ωB97M-V//ωB97X-D3(BJ) predicts that electron-induced dipolar dissociation (DD) of an isolated Pt(O₂CH) molecule into Pt⁺ and [O₂CH]⁻ (remark: not checked against measurements; includes a large, rough spin-orbit shift) has a thermochemical threshold at 0 K of 8.29 eV.
PBE0-D3(BJ)//ωB97X-D3(BJ) gives the dissociation of an isolated TaCl₄(OAc) molecule into TaCl₃(OAc) and Cl⁻ upon capture of a free electron (remark: not checked against measurements) a thermochemical threshold at 0 K of 0.33 eV.
PBE0-D3(BJ)//ωB97X-D3(BJ) gives the gas-phase electron-impact dissociative ionization SnH(OH)₂ + e⁻ → H⁺ + Sn(OH)₂ + 2e⁻ (remark: not checked against measurements) a thermochemical threshold at 0 K of 14.56 eV.
ωB97M-V//ωB97X-D3(BJ) predicts that the dissociative attachment process e + C₂F₄ → CF₂ + CF₂⁻ in the gas phase (parent molecule: tetrafluoroethylene) (remark: not checked against measurements) has a thermochemical threshold at 0 K of 2.65 eV.
PBE0-D3(BJ)//ωB97X-D3(BJ) predicts that the gas-phase dissociative electron attachment e⁻ + Mo(NtBu)(NH2)2 → Mo(NH2)2⁻ + NtBu (remark: not checked against measurements; a ground state's spin is unsure) has a thermochemical threshold at 0 K of 3.90 eV.
PBE0-D3(BJ)//ωB97X-D3(BJ) gives the gas-phase dissociative electron attachment e⁻ + GeCl2(OEt) → GeCl(OEt)⁻ + Cl (remark: not checked against measurements) a thermochemical threshold at 0 K of 1.10 eV.
B2GP-PLYP-D3(BJ)//ωB97X-D3(BJ) predicts that the reaction MoBr(CO)₂(g) + e⁻ → Mo(CO)₂⁺(g) + Br⁻(g) + e⁻ (remark: not checked against measurements; a ground state's spin is unsure) has a thermochemical threshold at 0 K of 7.52 eV.
ωB97M-V//ωB97X-D3(BJ) gives the gas-phase dissociative ionization e⁻ + Cu(dmap)2 → Cu(dmap)⁺ + dmap + 2 e⁻ (dmap: 1-dimethylamino-2-propoxo) (remark: not checked against measurements) a thermochemical threshold at 0 K of 10.75 eV.
B2GP-PLYP-D3(BJ)//ωB97X-D3(BJ) predicts that the gas-phase DEA reaction HfOCl + e⁻ → HfO⁻ + Cl (remark: not checked against measurements) has a thermochemical threshold at 0 K of 3.80 eV.
ωB97M-V//ωB97X-D3(BJ) predicts that the gas-phase ion-pair formation e⁻ + ReMe → Re⁺ + CH3⁻ + e⁻ (remark: not checked against measurements; unsure, as CCSD(T) disagrees) has a thermochemical threshold at 0 K of 9.95 eV.
B2GP-PLYP-D3(BJ)//ωB97X-D3(BJ) predicts that dissociative ionization of gaseous MoCl₂(CO)₂ to MoCl₂(CO)⁺ + CO + 2e⁻ by electron impact (remark: not checked against measurements) has a thermochemical threshold at 0 K of 10.04 eV.
r²SCAN-D4//ωB97X-D3(BJ) predicts that the gas-phase ion-pair formation e⁻ + P(tBu)Cl2 → PCl2⁻ + tBu⁺ + e⁻ (remark: not checked against measurements) has a thermochemical threshold at 0 K of 7.75 eV.
PBE0-D3(BJ)//ωB97X-D3(BJ) predicts that the dissociation of an isolated PbOCl₂ molecule into PbOCl and Cl⁻ upon capture of a free electron (remark: not checked against measurements) has a thermochemical threshold at 0 K of -1.93 eV.
r²SCAN-D4//ωB97X-D3(BJ) predicts that the gas-phase dissociative ionization e⁻ + SiH(SiH3)2 → Si(SiH3)2⁺ + H + 2 e⁻ (remark: not checked against measurements) has a thermochemical threshold at 0 K of 10.98 eV.
CCSD(T)//ωB97X-D3(BJ) gives the gas-phase ion-pair formation e⁻ + SiMeI2 → SiMeI⁺ + I⁻ + e⁻ (remark: not checked against measurements) a thermochemical threshold at 0 K of 7.21 eV.
CCSD(T)//ωB97X-D3(BJ) gives the gas-phase DEA pathway from WO₂(OH)₂ to the fragment anion OH⁻ and its neutral counterpart WO₂(OH) (remark: not checked against measurements) a thermochemical threshold at 0 K of 3.31 eV.